{"formula": "AlIrF6", "sg": "R-3", "xc": "DFT-PBEsol", "volume per atom [Å³/atom]": 11.4}
{"formula": "V3W5", "sg": "P4/mmm", "xc": "DFT-HSE06", "volume per atom [Å³/atom]": 14.7}
{"formula": "CoAuSn4", "sg": "P4/mmm", "xc": "DFT-PBEsol", "volume per atom [Å³/atom]": 21.8}
{"formula": "InAl2PAs2", "sg": "I-4m2", "xc": "PET-MAD-S 1.6 (machine-learned potential)", "wavenumber of the lowest-lying optical phonon at the Brillouin zone centre (negative if imaginary) [1/cm]": 71.09}
{"formula": "CrMo2Si", "sg": "Ama2", "xc": "DFT-r2SCAN", "ρ [g cm⁻³]": 8.338, "mean nearest-neighbour (NN) spacing [Å]": 2.426, "a-axis length [Å]": 4.826, "b-axis length [Å]": 6.699, "lattice parameter c [Å]": 6.701, "average nearest-neighbor distance around Mo (CN = 14) [Å]": 2.772}
{"formula": "SbNO", "sg": "Cc", "case": "+1% isotropic strain within the (001) plane", "xc": "DFT-HSE06", "calculated energy gap [eV]": 2.73}
{"formula": "RbFeSe2", "sg": "C2/c", "xc": "MACE-MPA-0 (machine-learned potential)", "volume per atom [Å³/atom]": 28.8}
{"formula": "VAu4", "sg": "I4/mmm", "case": "+3% isotropic strain within the (001) plane", "xc": "r²SCAN-L", "volume per atom [Å³/atom]": 17.3}